Calculated properties

When a Zn_Si center in Si33.33O66.67 glass (at.%) is calculated with hybrid DFT (HSE06) (remark: this method failed its lab check; a learned potential made the glass; HSE06 spreads holes too much in silica), the standard deviation over sites of the transition level above valence band (0/-1) is 0.33 eV. When a Cu_La center in La40O60 glass (at.%) is calculated with hybrid DFT (HSE06) (remark: this method failed its lab check; a learned potential made the glass), the standard deviation over sites of the transition level above valence band (-1/-2) is 0.15 eV. We ran hybrid DFT (HSE06) on a C_i center in Te33.33O66.67 glass (at.%) (remark: this method failed its lab check; a learned potential made the glass; the carrier often lies away from the defect) and found that its standard deviation over sites of the transition level above valence band (+4/+3) is 0.51 eV and its standard deviation over sites of the transition level above valence band (+2/+1) is 0.41 eV. When a C_N center in Si36.36N18.18O45.45 glass (at.%) is calculated with hybrid DFT (HSE06) (remark: this method failed its lab check in oxides; a learned potential made the glass; HSE06 spreads holes too much in silica), the standard deviation over sites of the transition level above valence band (+1/0) is 0.62 eV and the standard deviation over sites of the transition level above valence band (0/-1) is 0.46 eV. When a Cu_Al center in Al50N50 glass (at.%) is calculated with hybrid DFT (HSE06) (remark: this method failed its lab check in oxides; a learned potential made the glass), the standard deviation over sites of the transition level above valence band (-1/-2) is 0.47 eV.